{"formula": "PtAg5", "sg": "P4/mmm", "case": "(110) surface, 4.0 Å film", "xc": "HSE06", "calculated electronic band gap [eV]": 0.00}
{"formula": "IrSi(010)", "sg": "P2_1/c, monoclinic", "case": "thickness t = 11.4 Å", "xc": "PBEsol", "calculated electronic band gap [eV]": 0.00}
{"formula": "ordered In0.8Al0.2P0.4Sb0.6", "sg": "Imm2, orthorhombic", "xc": "HISS+SOC", "calculated electronic band gap [eV]": 0.80}
{"formula": "Zr2PdAl", "sg": "P4/mmm", "xc": "r2SCAN", "calculated electronic band gap [eV]": 0.00}